compound	space group	case	functional	remark	result
NiCo2S4 (nickel cobalt sulfide)	I4_1/amd, #141	In_Ni defect, 1 in 4	GGA-PBEsol	-	density of states within about 0.4 eV of the Fermi level 0.505 states/eV per atom
Sc2Te3 (scandium(III) telluride)	R-3, #148	(10-10) surface, 8.1 Å film	DFT-LDA	-	electron affinity 4.81 eV
Tl2ReCl2Br4	C2/m, #12	-	PET-OMat-S (machine-learned potential)	not the ground state	volume 31.9 Å³ per atom
Ti4Nb4Zn	I4/mmm	(100) surface, 14.0 Å film	BEEF-vdW	-	work function 3.72 eV
Mg2Ga(0001) surface	P6_3/mmc, #194	14.4 Å film	GGA-PBEsol	-	work function 3.82 eV
ZnBi2F8(0 1 0) surface	C2/m, #12	7.3 Å film	HSE	-	calculated band gap 5.91 eV
Cu2HgGeSe2Te2(1 1 0) surface	Fmm2, #42	6.0 Å film	r²SCAN	-	ionization energy 5.31 eV
YCuSb2(1 0 0) surface	P4/nmm, #129	6.4 Å film	GGA-PBEsol	-	density of states within about 0.2 eV of the Fermi level 0.536 states/eV per atom